Simulation summary

Crystal & Case & Method & Remark & Energy of formation from the perovskites, 0.5 BaTiO$_3$ + 0.5 SrZrO$_3$ [meV per formula unit] \\
\hline
Sr/Zr co-doped BaTiO$_3$ perovskite (4 Sr replacing Ba and 4 Zr replacing Ti per 8 f.u.) & one special quasirandom structure, stress-free & DFT-LDA & not checked against measurements & 70.3 \\